Computed values

| formula | case | method | bond-breaking W···C distance [Å] | MBO(W–C) for the breaking bond | bond-breaking H···N distance [Å] | MBO(H–N) for the breaking bond | incipient W–N bond distance [Å] | W–N Mayer bond order (forming bond) |
|---|---|---|---|---|---|---|---|---|
| the transition state of the gas-phase protolysis W(CH3)6 + N2H4 → W(NH2NH)(CH3)5 + CH4 | singlet path | ωB97X-D3(BJ) | 2.42 | 0.71 | 1.22 | 0.46 | 2.25 | 1.03 |